Task: estimate the HSEsol result for ScPtNiGa in P63mc.
Answer: theoretical band gap 0.00 eV